We ran r2SCAN on B2 LuIr and found that its bulk elastic modulus is 160 GPa.